{"compound": "Be₂Sb₄SiSn", "space_group": "#82", "method": "Boltzmann equation in r2SCAN", "r2SCAN BTE coherent share of κ_lat at room temperature [%]": 0.13, "highest-to-lowest directional ratio of lattice thermal conductivity κl at room temperature obtained by solving the BTE with r2SCAN force constants": 1.18, "κ_lat along the lowest-conductivity axis (T = 300 K, BTE, r²SCAN) [W m⁻¹ K⁻¹]": 22.92, "mean relative phonon linewidth at room temperature (BTE, r2SCAN) [%]": 0.38, "average lattice thermal conductivity at room temperature from the Boltzmann transport equation with r2SCAN [W m⁻¹ K⁻¹]": 25.65}
{"compound": "SnTl₃Zr₁₂", "space_group": "#47", "method": "r²SCAN", "G [GPa]": 53, "E [GPa]": 136}
{"compound": "CaNbO₆SrTi", "space_group": "#216", "method": "r²SCAN", "signed spin polarisation of the current (majority +, minority −) [%]": 0.00, "min. plasma freq. over all directions [eV]": 3.62, "largest principal plasma frequency [eV]": 3.62, "ρλ product [10⁻¹⁶ Ω m²]": 20.1, "ρ0λ along the optimal transport axis [10⁻¹⁶ Ω m²]": 20.1, "worst-axis ρλ product [10⁻¹⁶ Ω m²]": 20.1}
{"compound": "BaInPd₂", "space_group": "#59", "method": "r²SCAN", "r2SCAN electron-phonon resistivity at room temperature in the lowest-resistivity direction, including any SOC correction [μΩ cm]": 8.07}
{"compound": "AlGa₂Mn₃", "space_group": "#65", "method": "PBEsol", "highest spin polarisation of the phonon-limited conductivity along any direction [%]": 0.00, "magnitude of the mean spin polarization P of the phonon-limited conductivity [%]": 0.00, "phonon-limited resistivity along the most conductive direction at room temperature [μΩ cm]": 19.03}
{"compound": "CuMgO₇V₂", "space_group": "#9", "system": "temperature: 300", "method": "Boltzmann equation in the hybrid HSE06", "mode-averaged relative phonon linewidth ⟨Γ/ω⟩ (HSE06 + BTE, 300 K) [%]": 3.17, "relative coherence contribution to the lattice thermal conductivity at room temperature (BTE, HSE06) [%]": 26.51}
{"compound": "CaMnO3", "space_group": "R-3", "method": "r2SCAN+U with the gap of HSE06, with independent particles", "film k at 193 nm": 1.01, "193 nm refractive index (RI) of the film": 2.27}
{"compound": "As₄MgSn₂Zn", "space_group": "#82", "method": "r2SCAN+rVV10 with the gap of HSE06, with independent particles", "film k at 365 nm": 1.31, "365 nm refractive index (RI) of the film": 3.41}